DFT results

Within GAM, Ni<sub>2</sub>AuCuSn<sub>4</sub> (space group P-3m1, no. 164) is found to have a density of states within about 0.2 eV of the Fermi energy of 0.401 states/eV per atom.
Within AM05, V<sub>Ga</sub><sup>×</sup> in Ca<sub>4</sub>CuGa (space group I422, no. 97) (relative to the pure elements, supercell of 24 atoms) (remark: doubtful: it includes the strain energy of another functional's geometry) is found to have an energy of formation of 1.30 eV.